First-principles data

| Crystal | Space group | System | Theory | Formation energy from the elements [eV/atom] |
|---|---|---|---|---|
| YGePo | P-3m1 | - | r2SCAN | -0.8 |
| gold gallium zirconium oxide AuGaZrO₄ | P2/c | - | r2SCAN | -2.3 |
| CrTi2O6 | P-421m | - | r2SCAN+U | -2.9 |
| SbO₅P | C2/c | - | r2SCAN+rVV10 | -2.0 |
| magnesium titanium oxide Mg₃TiO₅ | Cmcm | - | r2SCAN | -3.1 |
| aluminum ruthenium oxide AlRuO₄ | I4₁md | - | r2SCAN | -2.0 |
| YSbSe₄ | P2₁/m | - | r2SCAN+rVV10 | -1.0 |
| gallium carbide Ga₇C | P1 | - | r2SCAN | 0.0 |
| gallium tin tantalum sulfide GaSnTaS₅ | P1 | - | r2SCAN+rVV10 | -0.8 |
| Hf(CO3)2 | Pbcn | no spin | r2SCAN+rVV10 | -2.2 |
| copper vanadium oxide CuV₂O₄ | C2/c | - | r2SCAN+U | -2.0 |
| lithium zirconium sulfide LiZr₂S₃ | C2/m | spin-unpolarized | r2SCAN | -1.7 |
| lanthanum manganese carbide LaMn₄C₄ | Cm | - | r2SCAN | 0.0 |
| Sr2AgF7 | P-1 | - | r2SCAN | -3.0 |
| Pt₃CaP₂F₂ | C2/m | - | r2SCAN | -1.8 |
| intermetallic Na₄Mg₄Pb₃ | C2/m | - | r2SCAN | -0.2 |
| intermetallic Y₂SnBi | Cmcm | - | r2SCAN | -1.0 |
| barium zirconium borate (BaZr(BO₃)₂) | R-3c | - | r2SCAN | -3.2 |
| Co₂Fe₆VO₂₀P₃ | Pm | - | r2SCAN+U | -2.0 |
| lead indium gallium telluride Pb₂InGaTe₅ | Pna2₁ | - | r2SCAN+rVV10 | -0.4 |
| double perovskite InCs₂SbCl₆ | - | - | HSEsol | -1.4 |
| magnesium manganese tungsten nitride Mg₂MnWN₄ | P3m1 | - | r2SCAN | -0.9 |
| iron nickel palladium arsenide Fe₂Ni₂PdAs₄ | C2/m | - | r2SCAN+rVV10 | -0.1 |
| AlC | C2/m | - | r2SCAN+rVV10 | 0.1 |